Task: estimate the PBEsol ΔSCF on r2SCAN geometries result for a Hf atom (bonded to 5 O at 2.09 to 2.15 Å and 2 Ru at 2.86 to 3.27 Å; 2.0 Å from the defect's centre; 2.6 Å into the amorphous HfO2 from the electrode's outer plane) at an O vacancy (2.2 Å into the amorphous HfO2 from the electrode's outer plane) in a stack of amorphous HfO2 layer contacted on both sides by Ru(0001) (remark: atoms' shifts narrowly missed their lab check; one small model of the interface; the stack has a lower, rebuilt form; includes a wider rearrangement of the stack; a final state screened by an electron from the metal, up to 1 eV under the poorly screened one; the oxide's binding energies are probably too high).
Answer: Hf 4f XPS binding energy difference (solid vs. Fermi level minus gas-phase HfF4 vs. vacuum level) -9.13 eV

Q: What does r2SCAN ΔSCF give for a Hf atom (bonded to 7 O at 2.07 to 2.48 Å and 1 Cl at 2.76 Å; bonded to the added Cl; 3.4 Å into the amorphous HfO2 from the electrode's outer plane) at Cl on O's site (2.3 Å into the amorphous HfO2 from the electrode's outer plane) in a stack of TiN(001)/amorphous HfO2/TiN(001) with an excess of 5.2 O atoms nm⁻² (remark: atoms' shifts narrowly missed their lab check; one small model of the interface; the stack has a lower, rebuilt form; a final state screened by an electron from the metal, up to 1 eV under the poorly screened one; the oxide's binding energies are probably too high)?
A: The Hf 4f XPS binding energy difference (solid vs. Fermi level minus gas-phase HfF4 vs. vacuum level) is -8.23 eV.

Q: What does LAK ΔSCF on r2SCAN geometries give for a Hf atom (bonded to 6 O at 2.06 to 2.33 Å and 1 N at 2.23 Å; 2.4 Å into the amorphous HfO2 from the electrode's outer plane) in a stack of TaN(001)/amorphous HfO2/TaN(001) with an excess of 4.8 O atoms nm⁻² (remark: atoms' shifts narrowly missed their lab check; one small model of the interface; the stack has a lower, rebuilt form; the oxide's binding energies are probably too high)?
A: The Hf 4f XPS binding energy difference (solid vs. Fermi level minus gas-phase HfF4 vs. vacuum level) is -8.40 eV.

Task: estimate the PBEsol ΔSCF on r2SCAN geometries result for a Hf atom (bonded to 5 O at 2.01 to 2.20 Å; 2.7 Å into the monoclinic HfO2(010) from the electrode's outer plane) in a stack of monoclinic HfO2(010) between W(110) electrodes (remark: atoms' shifts narrowly missed their lab check; one small model of the interface; a final state screened by an electron from the metal, up to 1 eV under the poorly screened one; the oxide's binding energies are probably too high).
Answer: Hf 4f XPS binding energy difference (solid vs. Fermi level minus gas-phase HfF4 vs. vacuum level) -8.99 eV